## amorphous In-Ga oxide (In:Ga = 3:1), O atom (bonded to 2 In and 1 Ga at 1.85 to 2.14 Å), defect-free, quenched sample 2
DFT (r2SCAN) results
remark: such values missed their lab check; a learned potential made the glass
¹⁷O NMR quadrupolar coupling parameter C_Q: 3.76 MHz
electric-field-gradient (EFG) asymmetry η: 0.57

## a-InGaZnO₄ obtained at a quenching rate of 270 K ps⁻¹, O atom (bonded to 2 Ga and 1 Zn; 3.09 Å from the defect) at interstitial H (charge +1; as a hydroxyl; nearest metals Zn at 2.3 Å, Zn at 2.4 Å, Ga at 2.5 Å, Ga at 2.8 Å and In at 3.2 Å)
DFT (r2SCAN) results
remark: such values missed their lab check; a learned potential made the glass
¹⁷O NMR quadrupolar coupling parameter C_Q: 4.69 MHz
electric-field-gradient (EFG) asymmetry η: 0.63

## amorphous oxide of In and Ga in the atomic ratio 1:1, O atom (bonded to 3 In and 1 Ga; to 2 In and 1 Ga without the defect; 3.32 Å from the defect) at interstitial H (charge +1; as a hydroxyl; nearest metals In at 2.7 Å, In at 2.7 Å, Ga at 2.8 Å, In at 2.8 Å and In at 2.9 Å)
DFT (r2SCAN) results
remark: such values missed their lab check; a learned potential made the glass; includes a lasting rearrangement of the glass
¹⁷O NMR quadrupolar coupling parameter C_Q: -1.99 MHz
electric-field-gradient (EFG) asymmetry η: 0.54

## a-In–Ga–Zn–O with cation ratio In:Ga:Zn = 3:1:2, O atom (bonded to 2 In, 1 Ga and 1 Zn; to 1 In, 1 Ga and 1 Zn without the defect; 3.13 Å from the defect) at an O vacancy (charge +2; the missing O was bonded to 4 In; nearest metals In at 2.0 Å, In at 2.3 Å, In at 2.4 Å, In at 2.4 Å and Ga at 3.3 Å)
DFT (r2SCAN) results
remark: such values missed their lab check; a learned potential made the glass; includes a lasting rearrangement of the glass; the sign means little, as η is near 1
¹⁷O NMR quadrupolar coupling parameter C_Q: -2.36 MHz
electric-field-gradient (EFG) asymmetry η: 0.94